[HSE06] β-gallium oxide, (Al_Ga–Fe_Ga) defect complex, charge 0, spin 5/2, on the Ga site with 6 O at a mean 2.00 Å and the Ga site with 6 O at a mean 2.00 Å, about C1 symmetry, nucleus: Al with 6 O at 1.89 to 2.00 Å, part of the defect, 3.03 Å from the atom with the most spin: aluminum-27 nuclear quadrupole coupling eQV_zz/h = 2.33 MHz, asymmetry of the EFG tensor = 0.13, Voronoi spin population of the atom = 0.002 electrons, s-orbital spin population in the atom's PAW sphere = 0.001 electrons, p-orbital spin population in the atom's PAW sphere = 0.001 electrons
[HSE06] rutile SnO2 (space group P42/mnm), Al on Sn's site next to F on O's site, charge +1, spin 1/2, about Cs symmetry, nucleus: Al with 5 O at 1.85 to 2.04 Å, part of the defect, 2.04 Å from the atom with the most spin: aluminum-27 nuclear quadrupole coupling eQV_zz/h = 8.04 MHz, asymmetry of the EFG tensor = 0.23, Voronoi spin population of the atom = -0.009 electrons, s-orbital spin population in the atom's PAW sphere = -0.002 electrons, p-orbital spin population in the atom's PAW sphere = -0.004 electrons, integrated d spin density inside the atomic PAW sphere = -0.002 electrons